Computed values

DFT (r2SCAN) predicts that an orthorhombic Co2P(001) slab (slab thickness = 13.1 Å) has a theoretical VBM–CBM gap of 0.0 eV.
In experiments on TiMgO3 (R-3), the band gap is 3.7 eV (298 K). GLLB-SC predicts that geikielite (TiMgO3) has a theoretical VBM–CBM gap of 6.0 eV.